Computed values

Task: estimate the TASK on r2SCAN geometries result for O-doped GaP (F-43m, 7.7×10²⁰ cm⁻³, 3.12% of P sites substituted) (periodic neutral impurities, r2SCAN lattice of the undoped host, spin-orbit coupling neglected) (remark: not checked against measurements).
Answer: net magnetic moment per dopant 0.85 μ_B, site-projected magnetic moment of O -0.02 μ_B and local magnetic moment on the neighbors of O 0.27 μ_B

Q: What does LAK on r2SCAN geometries give for 4H-SiC (space group P6₃mc) in which Mn replaces 6.25% of the C atoms (3.0×10²¹ cm⁻³) (supercell with periodic neutral dopants, hexagonal site, 4 nearest-neighbour Si, lattice vectors of the undoped host (r2SCAN), site symmetry m, scalar-relativistic (no SOC)) (remark: not checked against measurements; another form is close in energy, and other methods may prefer it)?
A: The net magnetic moment per dopant is 1 μ_B, the site-projected magnetic moment of Mn is 1.31 μ_B and the local magnetic moment on the neighbors of Mn is -0.13 μ_B.

Task: estimate the TASK on r2SCAN geometries result for Cd-doped 3C-SiC (F-43m) with 3.12% of the C sites substituted (1.5×10²¹ cm⁻³) (periodic neutral impurities, r2SCAN lattice of the undoped host, spin-orbit coupling neglected) (remark: not checked against measurements; its carriers are neither clearly free nor bound).
Answer: net magnetic moment per dopant 2.25 μ_B, site-projected magnetic moment of Cd 0.49 μ_B and local magnetic moment on the neighbors of Cd 0.51 μ_B

Q: What does LAK on r2SCAN geometries give for Si-doped AlP (F-43m, 7.6×10²⁰ cm⁻³, 3.12% of P sites substituted) (periodically repeated neutral impurity with -43m point symmetry, at the pure host's r2SCAN lattice constants, SOC not included) (remark: not checked against measurements; another form is close in energy, and other methods may prefer it; its carriers are neither clearly free nor bound)?
A: The net magnetic moment per dopant is 0.98 μ_B, the site-projected magnetic moment of Si is 0.14 μ_B and the local magnetic moment on the neighbors of Si is 0.07 μ_B.

Q: What does TASK on r2SCAN geometries give for P63mc 4H-SiC with 0.781% substitution of C by Al (3.8×10²⁰ cm⁻³) (neutral impurity under periodic boundary conditions, cubic-like (k) site surrounded by 4 Si, site-symmetry group 3m, cell held at the undoped r2SCAN lattice, without spin-orbit coupling) (remark: not checked against measurements; another form is close in energy, and other methods may prefer it)?
A: The net magnetic moment per dopant is 1 μ_B, the site-projected magnetic moment of Al is 0.14 μ_B and the local magnetic moment on the neighbors of Al is 0.20 μ_B.

Task: estimate the LAK on r2SCAN geometries result for Se-substituted β-Ga₂O₃ (C2/m, Se on Ga sites, Se/(Se+Ga) = 4.17 at.%, 1.6×10²¹ cm⁻³) (neutral dopant in a periodic supercell, site coordinated by 4 O, undoped r2SCAN lattice parameters, C_s site symmetry, without SOC) (remark: not checked against measurements; another form is close in energy, and other methods may prefer it).
Answer: net magnetic moment per dopant 1 μ_B, site-projected magnetic moment of Se 0.46 μ_B and local magnetic moment on the neighbors of Se 0.30 μ_B

Q: What does TASK on r2SCAN geometries give for InAlP₂ (P-4m2) with 3.12% Si substitution for P (6.8×10²⁰ cm⁻³) (chemically ordered alloy, periodic neutral impurities, r2SCAN lattice of the undoped host, spin-orbit coupling neglected) (remark: not checked against measurements; its carriers are neither clearly free nor bound)?
A: The net magnetic moment per dopant is 0.99 μ_B, the site-projected magnetic moment of Si is 0.15 μ_B and the local magnetic moment on the neighbors of Si is 0.10 μ_B.

Task: estimate the HSE06 on r2SCAN geometries result for InGaZnO4 (R3m) with Te on 11.1% of the Ga sites (1.4×10²¹ cm⁻³) (crystal with Ga and Zn in separate layers, periodic array of neutral dopants, at the undoped r2SCAN lattice, site symmetry m, no spin-orbit coupling) (remark: not checked against measurements; another form is close in energy, and other methods may prefer it).
Answer: net magnetic moment per dopant 1 μ_B, site-projected magnetic moment of Te 0.51 μ_B and local magnetic moment on the neighbors of Te 0.25 μ_B